Calculated properties

Task: estimate the CCSD(T)//ωB97X-D3(BJ) result for the gas-phase dissociative electron attachment e⁻ + InPhCl2 → InPhCl + Cl⁻ (remark: not checked against measurements).
Answer: thermochemical reaction threshold ΔE(0 K) 0.43 eV

Task: estimate the B2GP-PLYP-D3(BJ)//ωB97X-D3(BJ) result for the gas-phase dissociative ionization e⁻ + PdCl2(tmeda) → PdCl2 + tmeda⁺ + 2 e⁻ (tmeda: tetramethylethylenediamine) (remark: not checked against measurements).
Answer: thermochemical reaction threshold ΔE(0 K) 10.55 eV

Task: estimate the CCSD(T)//ωB97X-D3(BJ) result for the gas-phase dissociative electron attachment e⁻ + Ge(OH)(OtBu) → Ge(OtBu) + OH⁻ (remark: not checked against measurements).
Answer: thermochemical reaction threshold ΔE(0 K) 2.77 eV

Q: What does ωB97M-V//ωB97X-D3(BJ) give for CF3⁻ formation from gaseous Mn(CF3)(CO)4 by electron-induced ion-pair dissociation, leaving Mn(CO)4⁺ (remark: not checked against measurements; far from the other functionals; a ground state's spin is unsure)?
A: The thermochemical reaction threshold ΔE(0 K) is 7.63 eV.

Q: What does CCSD(T)//ωB97X-D3(BJ) give for the gas-phase ion-pair formation e⁻ + CoCl2(NHMe2) → CoCl(NHMe2)⁺ + Cl⁻ + e⁻ (remark: not checked against measurements)?
A: The thermochemical reaction threshold ΔE(0 K) is 7.34 eV.

Task: estimate the ωB97M-V//ωB97X-D3(BJ) result for the gas-phase dissociative electron attachment e⁻ + LaCl2(OSiMe3) → LaCl(OSiMe3) + Cl⁻ (remark: not checked against measurements).
Answer: thermochemical reaction threshold ΔE(0 K) 1.79 eV

Task: estimate the B2GP-PLYP-D3(BJ)//ωB97X-D3(BJ) result for the gas-phase dissociative ionization e⁻ + Me2S2 → SMe⁺ (rearranged) + SMe + 2 e⁻ (parent molecule: dimethyl disulfide) (remark: not checked against measurements).
Answer: thermochemical reaction threshold ΔE(0 K) 10.54 eV

Q: What does PBE0-D3(BJ)//ωB97X-D3(BJ) give for the ion-pair channel of gas-phase W(CO)4(py) under electron impact, e⁻ + W(CO)4(py) → W(CO)4⁻ + C5H5N•⁺ + e⁻ (py: pyridine) (remark: not checked against measurements)?
A: The thermochemical reaction threshold ΔE(0 K) is 8.69 eV.

Task: estimate the ωB97M-V//ωB97X-D3(BJ) result for the gas-phase ion-pair formation e⁻ + HfMe(NMe2) → HfMe⁻ + NMe2⁺ (rearranged) + e⁻ (remark: not checked against measurements; the spin-orbit correction may lower a closed shell slightly too much).
Answer: thermochemical reaction threshold ΔE(0 K) 9.70 eV

Task: estimate the PBE0-D3(BJ)//ωB97X-D3(BJ) result for the gas-phase dissociative electron attachment e⁻ + Cu(nacnac)(NCMe) → Cu(NCMe)⁻ (as loosely held pieces) + nacnac (NCMe: acetonitrile, nacnac: N,N'-dimethyl-2,4-pentanediiminato) (remark: not checked against measurements).
Answer: thermochemical reaction threshold ΔE(0 K) 2.83 eV

Q: What does PBE0-D3(BJ)//ωB97X-D3(BJ) give for the gas-phase DI channel e⁻ + TaCl4(NiPr2) → 2e⁻ + TaCl3(NiPr2)⁺ + Cl (remark: not checked against measurements)?
A: The thermochemical reaction threshold ΔE(0 K) is 9.82 eV.

Task: estimate the r²SCAN-D4//ωB97X-D3(BJ) result for the gas-phase dissociative electron attachment e⁻ + Se(NH2)(NHtBu) → Se(NHtBu)⁻ + NH2 (remark: not checked against measurements).
Answer: thermochemical reaction threshold ΔE(0 K) 0.73 eV